DFT results

rhombohedral gallium scandium oxide Ga₃ScO₆ (R3, no. 146)
functional: rSCAN
calculated VBM–CBM gap: 4.02 eV

trigonal tin lead silicide Sn₂Pb₅Si (P3m1, no. 156)
functional: PBEsol+D3
calculated VBM–CBM gap: 0.00 eV

GeSe, sheet, +3% biaxial strain in its plane
functional: HSE06@PBE
calculated VBM–CBM gap: 1.80 eV

orthorhombic AlOF (aluminum oxyfluoride) (Pmmn, no. 59)
functional: PBE+D3(BJ)
calculated VBM–CBM gap: 5.58 eV

Mg4GeSnO8 (P2/m), on the lattice of Mg4HfSnO8
functional: DFT-HSE06
calculated VBM–CBM gap: 4.25 eV

orthorhombic magnesium copper phosphide MgCuP (Pnma, no. 62), +4.5% shear strain between [100] and [001]
functional: DFT-HSE06
calculated VBM–CBM gap: 0.53 eV

rhombohedral BaSnF₆ (barium hexafluorostannate) (R-3, no. 148)
functional: GW (G0W0 from PBE)
calculated VBM–CBM gap: 9.68 eV

alpha-quartz silica, +1.5% uniaxial strain along [1-100]
functional: DFT-HSE06
calculated VBM–CBM gap: 7.56 eV
measured: unstrained SiO2 (hexagonal, P3121): band gap = 8.9 eV (direct)

trigonal B₃AlN₂P₂ (P3m1, no. 156)
functional: DFT-HSE06
calculated VBM–CBM gap: 1.46 eV

Ni3Al4 (C2/m), -1.2% biaxial strain in the (100) plane
functional: DFT-PBE
calculated VBM–CBM gap: 0.00 eV

InGaBi2 (P4/mmm), +4.5% biaxial strain in the (001) plane, other dimensions held
functional: WC
calculated VBM–CBM gap: 0.00 eV

tetragonal Ca₂ZnO₂Cl₂ (I4/mmm, no. 139), at 15 GPa
functional: PBE0@PBE
calculated VBM–CBM gap: 4.53 eV